InAs (F-43m, #216), relaxed [100] tensile loading at a fixed hydrostatic pressure of 4 GPa, with the pressurized crystal as the stress and strain reference | r2SCAN (remark: past the first instability in r2SCAN) | shortest In-As distance (among the unstrained crystal's neighbours, at the highest stress) 2.74 Å | longest In-As distance (among the unstrained crystal's neighbours, at the highest stress) 2.74 Å